DFT results

1. LiTeBr4 (space group P-1): r2SCAN+rVV10 G 7 GPa, elastic modulus 17 GPa
2. Zr4BN2 (space group C2/m): r2SCAN, harmonic min ω_opt(Γ) (r2SCAN, < 0 if imaginary) 143 1/cm, maximum Γ-point phonon frequency ω_max (r²SCAN, no non-analytic term correction) 646 1/cm, minimum r2SCAN phonon frequency at cell-doubling zone-boundary points (negative if imaginary) 79 1/cm, largest imaginary phonon frequency (r2SCAN, given as negative, 0 if none) 0 1/cm, r²SCAN maximum phonon frequency ω_max 646 1/cm, mean vibrational frequency from the r²SCAN functional 319 1/cm
3. Hf3CP (space group Cmcm): DFT (r2SCAN) bulk modulus K 180 GPa
4. Mg5SrGe2 (space group Immm), H_i defect: DFT (r2SCAN) H–host binding energy for a single guest atom 0.23 eV, change in cell volume induced by one extra hydrogen atom 1.1 Å3, Δμ_tot of the cell upon incorporation of a single H atom 0.00 μ_B
5. TlCaBr3 (space group Cmcm): hybrid DFT (HSE06) calculated smallest direct band-gap energy E_g,dir 4.75 eV
6. Mn7GeN2 (space group P4/mmm): r2SCAN+rVV10 formation energy -0.38 eV per atom
7. chalcopyrite CuBS2: the study of doping limits (r2SCAN, against HSE06's band edges) depth of the n-type pinning level below the bottom of the conduction band 1.49 eV, p-type doping limit relative to the valence band maximum -0.72 eV, doping limit (lesser of n-type and p-type) -0.72 eV
8. Ga5Sr3 (space group P63/mmc): DFT (r2SCAN) formation energy -0.49 eV per atom
9. Sr5In2Al3Sn (space group P-6m2): DFT (r2SCAN) total magnetic moment per atom 0.00 Bohr magnetons per atom
10. KMnPO4·H2O (space group Pmn21): r2SCAN+U V/N 11.5 Å3/atom
11. Ni2HfSi3 (space group I4/mmm), (001)-oriented surface, slab: large: BEEF-vdW, on RPBE's structures H adsorption energy (BEEF-vdW) -0.53 eV
12. MoYN3 (space group C2/c), Sb_Mo defect: the study of a defect (r2SCAN, against HSE06's band edges) formation energy of the defect with the Fermi level at mid-gap, under growth conditions that favour it 3.28 eV, defect formation energy E_f (most stable site, E_F at mid-gap, growth conditions favoring the defect) 3.28 eV